{"formula": "amorphous InGaZnO4 (cooled at 3 K/ps)", "case": "96 O atoms, defect-free, quenched sample 6", "xc": "r2SCAN", "remark": "not checked against measurements; a learned potential made the glass", "standard deviation of the initial-state O 1s core-level shift across atoms [eV]": 0.35, "minimum initial-state O 1s binding energy shift relative to the mean [eV]": -0.63, "maximum ΔEB(O 1s) (initial-state, relative to the atoms' mean) [eV]": 0.91}